{"formula": "PtAl3(100) surface", "sg": "Pnma", "case": "3.4 Å thick film", "xc": "HSE06 hybrid DFT", "remark": "doubtful: it includes the strain energy of another functional's geometry", "surface energy per unit area [J m-2]": 1.20}
{"formula": "OsTe2", "sg": "Pnnm", "case": "(010) surface, 16.0 Å film", "xc": "HSEsol", "IP [eV]": 5.06}